Calculated properties

[HSE06 hybrid DFT] GeSi11 in C222, Sn substituting for Ge, 1 in 4: energy of substitution = 0.55 eV